Formula & Symmetry & System & Method & Remark & Isotropic part of the ²⁹Si hyperfine tensor [MHz] & ²⁹Si dipolar hyperfine coupling T (A∥ = a$_{iso}$ + 2T) [MHz] \\
\hline
3C-SiC & F-43m & Fe on Si's site, 3C polytype, charge +2, spin 1, about Td symmetry, nucleus: Si with 4 C at 1.88 to 1.90 Å, 6.17 Å from the atom with the most spin, mean of 12 alike & DD-PBE0 on HSE06 geometries & may be spin-contaminated; the isotropic part lacks core polarization & -0.88 & 0.04 \\
quartz (silica) & P3$_2$21, no. 154 & carbon–sulfur defect pair (C$_{\mathrm{Si}}$–S$_{\mathrm{O}}$), charge +1, spin 1/2, about C1 symmetry, nucleus: Si with 3 O at 1.61 Å and 1 S at 2.09 Å, 2.09 Å from the atom with the most spin & DD-PBE0 on HSE06 geometries & the isotropic part lacks core polarization & 28.0 & 0.44 \\
silicon-I & - & platinum–selenium defect pair (Pt$_{\mathrm{Si}}$–Se$_{\mathrm{Si}}$), charge 0, spin 1, about C3v symmetry, nucleus: Si with 4 Si at 2.36 Å, 7.7 Å from the atom with the most spin, mean of 6 alike & r2SCAN on HSE06 geometries & the ground state is unsure; sensitive to the k-mesh; rough, as it's sensitive to the k-mesh; the isotropic part lacks core polarization & -4.42 & -0.88 \\